formula & symmetry & case & method & remark & result \\
\hline
RuTi & Pm-3m, #221 & on the lattice of HfRu & PBEsol & - & average DOS within approximately ±0.2 eV of the Fermi level 0.266 states/eV per atom; mean Fermi velocity ⟨v$_F$⟩ 6.146 10⁵ m/s; arithmetic mean of the Voigt and Reuss shear moduli 71.41 GPa; Young's modulus E in the Hill approximation 176.0 GPa; C11 261.2 GPa; C12 33.70 GPa \\
Al3P2N & Imm2 & - & LDA & doubtful: the gap is so narrow that the bands may be inverted & conduction-band effective mass 0.33 m0 \\